{"formula": "CaCoSb₂", "sg": "P4/nmm, #129", "xc": "vdW-DF", "remark": "doubtful: it includes the strain energy of another functional's geometry", "ΔEf [eV atom⁻¹]": -0.39}
{"formula": "Ca₂Pd₂Bi", "case": "(100)-oriented film, ca. 8 Å thick, in the ordered crystal's own setting", "xc": "HSE06", "workfunction [eV]": 2.78}
{"formula": "ordered Sn₀.₀₆₂₅Si₀.₉₃₇₅", "sg": "P3m1, #156", "case": "neutral Si vacancy (V_Si) (site 5 of 15), Si-rich environment, 64 atoms per supercell", "xc": "HSE06", "remark": "doubtful: it includes the strain energy of another functional's geometry", "E_form [eV]": 3.01}
{"formula": "ScInS₃", "sg": "P2₁/m, #11", "case": "atomically thin sheet, 1-layer", "xc": "LDA", "reciprocal of the direction-averaged inverse hole effective mass [m0]": 0.438}
{"formula": "HgMg₂Se₂Te", "sg": "P3m1, #156", "xc": "PBEsol", "V/N [Å^3/atom]": 29.0}
{"formula": "SrPdAgSi2", "sg": "I-4m2", "xc": "MGGAC", "DOS near EF (about ±0.4 eV) [states/eV per atom]": 0.398}
{"formula": "2H-moly disulfide", "case": "Zn substituting for Mo (Zn_Mo), 1 of 18 replaced", "xc": "r2SCAN+D3(BJ)", "substitutional energy [eV]": 5.38}
{"formula": "Ti2N", "sg": "P-3m1", "case": "neutral Ti vacancy, 27-atom cell", "xc": "r2SCAN", "DOS near EF (about ±0.4 eV) [states/eV per atom]": 0.729}
{"formula": "FeSi-type ruthenium monosilicide", "sg": "P2₁3, #198", "case": "Pd substituting for Si (Pd_Si), with 6.25% palladium", "xc": "TM", "calculated energy gap between occupied and unoccupied states [eV]": 0.000}
{"formula": "FeCo₂B (010) surface", "sg": "Pnma, #62", "case": "16.3 Å slab", "xc": "PBEsol", "net magnetic moment μ [μB per atom]": 1.15}
{"formula": "AgSnBi", "sg": "R3̄m, #166", "xc": "PBEsol", "elastic constant C33 [GPa]": 64.81, "elastic constant C44 [GPa]": 20.60, "Voigt-Reuss-Hill Poisson ratio ν_VRH": 0.349, "polycrystalline longitudinal elastic wave velocity vl [km s⁻¹]": 2.715, "S-wave velocity of the polycrystalline material [km s⁻¹]": 1.308, "Debye temperature from elastic constants [K]": 144.2}
{"formula": "Ba3SrIr2O9", "sg": "P-3m1", "xc": "r2SCAN", "V/N [Å^3/atom]": 15.8}